[PBE] W2NbCN2 in P3m1: computed E_gap = 0.00 eV